Computed values

When the gas-phase dissociative ionization e⁻ + SiF3(StBu) → SiF2(StBu)⁺ + F + 2 e⁻ is calculated with r2SCAN-D4//ωB97X-D3(BJ) (remark: not checked against measurements), the thermodynamic threshold (T = 0 K) is 13.91 eV.
When the gas-phase ion-pair formation e⁻ + SbH2(SiMe3) → SbH(SiMe3)⁺ (rearranged) + H⁻ + e⁻ is calculated with B2GP-PLYP-D3(BJ)//ωB97X-D3(BJ) (remark: not checked against measurements), the thermodynamic threshold (T = 0 K) is 9.74 eV.
When the electron-impact fragmentation of C2F5Br gas into the cation CF2BrCF2⁺ and the atomic anion F⁻ (parent molecule: bromopentafluoroethane) is calculated with B2GP-PLYP-D3(BJ)//ωB97X-D3(BJ) (remark: not checked against measurements), the thermodynamic threshold (T = 0 K) is 10.60 eV.
When the gas-phase dissociative ionization e⁻ + WO2(OEt)2 → WO(OEt)2 + O⁺ + 2 e⁻ is calculated with PBE0-D3(BJ)//ωB97X-D3(BJ) (remark: not checked against measurements), the thermodynamic threshold (T = 0 K) is 20.74 eV.
We ran B2GP-PLYP-D3(BJ)//ωB97X-D3(BJ) on the gas-phase dissociative electron attachment e⁻ + SiMe2F(NHSiMe3) → SiMe2F⁻ + NHSiMe3 (remark: not checked against measurements) and found that its thermodynamic threshold (T = 0 K) is 4.09 eV.
When dissociative electron capture by MgCl(NCO) in the gas phase giving MgCl + NCO⁻ is calculated with r2SCAN-D4//ωB97X-D3(BJ) (remark: not checked against measurements), the thermodynamic threshold (T = 0 K) is 1.20 eV.
When the gas-phase dissociative ionization e⁻ + Ni(NH3) → Ni + NH3⁺ + 2 e⁻ is calculated with B2GP-PLYP-D3(BJ)//ωB97X-D3(BJ) (remark: not checked against measurements; a ground state's spin is unsure), the thermodynamic threshold (T = 0 K) is 10.71 eV.
We ran CCSD(T)//ωB97X-D3(BJ) on the gas-phase DI process e⁻ + MoCl(CO) → 2e⁻ + MoCl⁺ + CO (remark: not checked against measurements) and found that its thermodynamic threshold (T = 0 K) is 9.55 eV.
We ran PBE0-D3(BJ)//ωB97X-D3(BJ) on the gas-phase dissociative ionization e⁻ + NCl2 → NCl⁺ + Cl + 2 e⁻ (remark: not checked against measurements) and found that its thermodynamic threshold (T = 0 K) is 13.00 eV.
We ran PBE0-D3(BJ)//ωB97X-D3(BJ) on the gas-phase dissociative electron attachment e⁻ + C(OH)2 → C(OH) + OH⁻ (remark: not checked against measurements) and found that its thermodynamic threshold (T = 0 K) is 3.03 eV.
When the gas-phase dissociative ionization e⁻ + TiH2Cl → TiH2⁺ (rearranged) + Cl + 2 e⁻ is calculated with B2GP-PLYP-D3(BJ)//ωB97X-D3(BJ) (remark: not checked against measurements), the thermodynamic threshold (T = 0 K) is 11.53 eV.
When the gas-phase DEA channel CH2=CF + e⁻ → CH2C⁻ + F (parent molecule: 1-fluorovinyl radical) is calculated with PBE0-D3(BJ)//ωB97X-D3(BJ) (remark: not checked against measurements), the thermodynamic threshold (T = 0 K) is 3.51 eV.
We ran ωB97M-V//ωB97X-D3(BJ) on the gas-phase dissociative electron attachment e⁻ + Ir(hfac) → Ir + hfac⁻ (hfac: hexafluoroacetylacetonato) (remark: not checked against measurements; includes a large, rough spin-orbit shift) and found that its thermodynamic threshold (T = 0 K) is -0.65 eV.
We ran r2SCAN-D4//ωB97X-D3(BJ) on the polar dissociation of an isolated GeH2(AsH3) molecule to GeH2⁻ and AsH3⁺ by electron impact (remark: not checked against measurements) and found that its thermodynamic threshold (T = 0 K) is 9.24 eV.
When the gas-phase dissociative ionization e⁻ + Rh(Me-amd)(CO) → Rh(CO)⁺ + Me-amd + 2 e⁻ (Me-amd: N,N'-dimethylacetamidinato) is calculated with ωB97M-V//ωB97X-D3(BJ) (remark: not checked against measurements), the thermodynamic threshold (T = 0 K) is 10.70 eV.
When the gas-phase dissociative ionization e⁻ + AuMe(C2H4) → AuMe + C2H4⁺ + 2 e⁻ is calculated with ωB97M-V//ωB97X-D3(BJ) (remark: not checked against measurements), the thermodynamic threshold (T = 0 K) is 11.47 eV.
We ran ωB97M-V//ωB97X-D3(BJ) on the gas-phase dissociative electron attachment e⁻ + LaCl2(NCO) → LaCl(NCO)⁻ + Cl (remark: not checked against measurements) and found that its thermodynamic threshold (T = 0 K) is 4.04 eV.
We ran B2GP-PLYP-D3(BJ)//ωB97X-D3(BJ) on the gas-phase ion-pair formation e⁻ + CH2tBu → tBu⁺ + CH2⁻ + e⁻ (parent molecule: neopentyl radical) (remark: not checked against measurements) and found that its thermodynamic threshold (T = 0 K) is 10.12 eV.
We ran B2GP-PLYP-D3(BJ)//ωB97X-D3(BJ) on the gas-phase dissociative electron attachment e⁻ + NiF(dmamp) → Ni(dmamp)⁻ + F (dmamp: 1-dimethylamino-2-methyl-2-propoxo) (remark: not checked against measurements; a ground state's spin is unsure; an electronic state is unsure) and found that its thermodynamic threshold (T = 0 K) is 5.45 eV.
We ran B2GP-PLYP-D3(BJ)//ωB97X-D3(BJ) on the gas-phase dissociative ionization e⁻ + TeH(NEtMe) → TeH⁺ + NEtMe + 2 e⁻ (remark: not checked against measurements) and found that its thermodynamic threshold (T = 0 K) is 10.64 eV.
When the electron-attachment-induced fragmentation of vapor-phase C3H6 into CH3CCH2⁻ and neutral H (parent molecule: propene) is calculated with B2GP-PLYP-D3(BJ)//ωB97X-D3(BJ) (remark: not checked against measurements), the thermodynamic threshold (T = 0 K) is 3.93 eV.
We ran B2GP-PLYP-D3(BJ)//ωB97X-D3(BJ) on the gas-phase dissociative electron attachment e⁻ + TiF(NMe2) → TiF⁻ + NMe2 (remark: not checked against measurements) and found that its thermodynamic threshold (T = 0 K) is 2.69 eV.
When the gas-phase dissociative ionization e⁻ + GaMe(nPr) → GaMe⁺ + nPr + 2 e⁻ is calculated with PBE0-D3(BJ)//ωB97X-D3(BJ) (remark: not checked against measurements), the thermodynamic threshold (T = 0 K) is 8.97 eV.
When the gas-phase dissociative ionization e⁻ + CrOF → CrO + F⁺ + 2 e⁻ is calculated with PBE0-D3(BJ)//ωB97X-D3(BJ) (remark: not checked against measurements), the thermodynamic threshold (T = 0 K) is 22.86 eV.